Relaxed structures from a DFT study of the etch step CH2F2(g) → CH2F (on 1 As) + F (on 1 In) (CH2F2 breaking its C-F bond) on bare InAs(110)

They can include metastable forms, forms that only their symmetry keeps from distorting, and reference structures, such as a clean host or a free molecule. Many lattices were held, and may come from another functional. Learned potentials proposed many of the starting structures, and made any amorphous part.

A slab (30 As, 1 C, 2 F, 2 H and 30 In atoms), relaxed in r2SCAN+rVV10 with the first 24 atoms held:
65
Lattice="12.9027 0 0 0 12.1648 0 0 0 25" pbc="T T F"
As 2.15 1.718 6.001
As 6.451 1.719 6
As 10.752 1.718 6.001
As 2.151 7.801 6
As 6.451 7.801 6
As 10.752 7.801 6
In 0 0.429 6.724
In 4.301 0.43 6.723
In 8.601 0.43 6.723
In 0 6.512 6.723
In 4.301 6.512 6.723
In 8.602 6.512 6.723
In 2.15 3.001 8.326
In 6.451 3 8.326
In 10.753 3.001 8.326
In 2.151 9.083 8.326
In 6.451 9.083 8.326
In 10.752 9.083 8.326
As 0 4.536 8.421
As 4.301 4.535 8.42
As 8.602 4.535 8.42
As 0 10.617 8.421
As 4.301 10.618 8.421
As 8.602 10.618 8.421
In 4.303 0 10.561
As 2.15 1.549 10.564
As 10.752 1.544 10.563
As 6.453 1.552 10.567
In 0.001 6.082 10.566
In 4.302 6.074 10.568
In 8.601 6.075 10.568
As 2.153 7.63 10.567
As 6.452 7.628 10.564
As 10.75 7.629 10.562
In 0.003 12.157 10.57
In 8.599 12.159 10.569
As 0.002 4.537 12.707
As 4.304 4.522 12.71
As 8.598 4.531 12.713
As 0.004 10.615 12.718
As 4.301 10.625 12.696
As 8.604 10.617 12.718
In 2.146 2.994 12.807
In 6.453 2.984 12.821
In 10.755 3.003 12.796
In 2.16 9.086 12.804
In 6.446 9.089 12.795
In 10.755 9.083 12.796
In 0.007 0.433 14.413
In 8.611 0.436 14.412
In 0.003 6.509 14.411
In 4.294 6.5 14.403
In 8.617 6.509 14.407
In 4.287 0.39 14.452
As 2.149 1.727 15.134
As 6.45 1.699 15.145
As 10.76 1.727 15.128
As 2.154 7.8 15.137
As 6.452 7.787 15.117
As 10.758 7.81 15.134
F 4.228 10.835 16.34
H 6.189 10.701 16.779
C 5.226 10.609 17.284
H 5.038 9.625 17.714
F 5.104 11.565 18.229

A slab (30 As, 1 C, 2 F, 2 H and 30 In atoms), relaxed in r2SCAN+rVV10 with the first 24 atoms held:
65
Lattice="12.9027 0 0 0 12.1648 0 0 0 25" pbc="T T F"
As 2.15 1.718 6.001
As 6.451 1.719 6
As 10.752 1.718 6.001
As 2.151 7.801 6
As 6.451 7.801 6
As 10.752 7.801 6
In 0 0.429 6.724
In 4.301 0.43 6.723
In 8.601 0.43 6.723
In 0 6.512 6.723
In 4.301 6.512 6.723
In 8.602 6.512 6.723
In 2.15 3.001 8.326
In 6.451 3 8.326
In 10.753 3.001 8.326
In 2.151 9.083 8.326
In 6.451 9.083 8.326
In 10.752 9.083 8.326
As 0 4.536 8.421
As 4.301 4.535 8.42
As 8.602 4.535 8.42
As 0 10.617 8.421
As 4.301 10.618 8.421
As 8.602 10.618 8.421
As 6.456 7.603 10.539
In 4.29 0.004 10.567
As 2.137 1.544 10.556
As 10.764 1.531 10.555
As 6.449 1.551 10.567
In 0.008 6.067 10.575
In 4.285 6.076 10.563
In 8.622 6.078 10.559
As 2.147 7.633 10.573
As 10.763 7.632 10.571
In 0.006 12.135 10.584
In 8.601 12.162 10.578
In 6.415 9.21 12.638
As 0.026 4.519 12.713
As 4.289 4.484 12.678
As 8.598 4.465 12.653
As 4.281 10.704 12.724
In 2.156 2.916 12.84
In 10.784 2.971 12.793
In 2.194 9.11 12.797
In 10.762 9.094 12.799
As 0.015 10.619 12.756
As 8.619 10.645 12.755
In 6.429 2.921 12.86
In 4.054 6.379 14.413
In 8.825 6.364 14.372
In 0.013 6.488 14.413
In 0.039 0.441 14.47
In 8.593 0.479 14.463
As 6.446 7.49 14.711
In 4.312 0.209 14.797
As 10.774 1.735 15.14
As 2.172 1.727 15.178
As 6.449 1.733 15.187
As 10.785 7.819 15.165
As 2.105 7.857 15.181
F 4.379 10.881 16.159
C 6.486 8.636 16.338
H 7.433 9.186 16.339
H 5.628 9.316 16.334
F 6.445 7.821 17.456

A slab (30 As, 1 C, 2 F, 2 H and 30 In atoms), relaxed in r2SCAN+rVV10 with the first 24 atoms held:
65
Lattice="12.9027 0 0 0 12.1648 0 0 0 25" pbc="T T F"
As 2.15 1.718 6.001
As 6.451 1.719 6
As 10.752 1.718 6.001
As 2.151 7.801 6
As 6.451 7.801 6
As 10.752 7.801 6
In 0 0.429 6.724
In 4.301 0.43 6.723
In 8.601 0.43 6.723
In 0 6.512 6.723
In 4.301 6.512 6.723
In 8.602 6.512 6.723
In 2.15 3.001 8.326
In 6.451 3 8.326
In 10.753 3.001 8.326
In 2.151 9.083 8.326
In 6.451 9.083 8.326
In 10.752 9.083 8.326
As 0 4.536 8.421
As 4.301 4.535 8.42
As 8.602 4.535 8.42
As 0 10.617 8.421
As 4.301 10.618 8.421
As 8.602 10.618 8.421
As 2.152 1.535 10.556
As 6.454 1.54 10.56
As 10.755 1.536 10.56
In 4.301 6.087 10.557
In 8.597 6.084 10.561
In 12.898 6.087 10.562
As 2.149 7.636 10.569
As 6.449 7.64 10.568
As 10.747 7.636 10.566
In 0.003 12.149 10.572
In 4.306 12.15 10.578
In 8.602 12.152 10.574
As 4.299 4.506 12.672
As 8.601 4.519 12.688
As 12.896 4.535 12.696
As 0.007 10.616 12.729
As 4.303 10.631 12.74
As 8.603 10.619 12.73
In 2.135 2.993 12.784
In 6.453 2.98 12.802
In 10.752 2.991 12.793
In 2.163 9.085 12.812
In 6.45 9.088 12.811
In 10.757 9.086 12.806
In 8.585 0.435 14.432
In 12.898 0.443 14.417
In 0.008 6.497 14.407
In 4.311 6.465 14.372
In 8.639 6.482 14.391
In 4.278 0.422 14.481
As 6.441 1.737 15.138
As 10.744 1.729 15.135
As 2.128 1.76 15.123
As 6.468 7.741 15.105
As 2.176 7.768 15.126
As 10.766 7.795 15.135
F 3.851 11.171 16.612
H 4.755 9.37 16.663
C 4.728 10.295 17.243
F 5.95 10.874 17.228
H 4.386 10.183 18.273

A slab (30 As, 1 C, 2 F, 2 H and 30 In atoms), relaxed in r2SCAN+rVV10 with the first 24 atoms held:
65
Lattice="12.9027 0 0 0 12.1648 0 0 0 25" pbc="T T F"
As 2.15 1.718 6.001
As 6.451 1.719 6
As 10.752 1.718 6.001
As 2.151 7.801 6
As 6.451 7.801 6
As 10.752 7.801 6
In 0 0.429 6.724
In 4.301 0.43 6.723
In 8.601 0.43 6.723
In 0 6.512 6.723
In 4.301 6.512 6.723
In 8.602 6.512 6.723
In 2.15 3.001 8.326
In 6.451 3 8.326
In 10.753 3.001 8.326
In 2.151 9.083 8.326
In 6.451 9.083 8.326
In 10.752 9.083 8.326
As 0 4.536 8.421
As 4.301 4.535 8.42
As 8.602 4.535 8.42
As 0 10.617 8.421
As 4.301 10.618 8.421
As 8.602 10.618 8.421
As 2.151 1.548 10.565
As 6.45 1.55 10.567
As 10.752 1.542 10.562
In 4.299 6.075 10.569
In 8.599 6.077 10.565
In 12.901 6.077 10.567
As 2.149 7.628 10.565
As 6.45 7.629 10.564
As 10.749 7.629 10.563
In 0.003 12.156 10.569
In 4.301 12.16 10.567
In 8.598 12.159 10.568
As 0 4.532 12.71
As 4.297 4.535 12.719
As 8.599 4.527 12.707
As 0.001 10.615 12.715
As 4.3 10.615 12.702
As 8.601 10.616 12.715
In 2.148 2.994 12.806
In 6.446 2.995 12.809
In 10.753 2.998 12.794
In 2.153 9.081 12.802
In 6.448 9.083 12.798
In 10.753 9.082 12.798
In 0.004 0.428 14.415
In 8.608 0.437 14.406
In 0.002 6.509 14.408
In 4.288 6.515 14.416
In 8.615 6.503 14.402
In 4.285 0.383 14.452
As 2.148 1.723 15.134
As 6.446 1.707 15.129
As 10.756 1.725 15.131
As 2.143 7.809 15.14
As 6.458 7.785 15.121
As 10.754 7.803 15.133
F 4.373 10.939 16.465
H 6.254 10.285 16.749
C 5.474 10.806 17.311
H 5.742 11.806 17.659
F 5.08 10.045 18.349
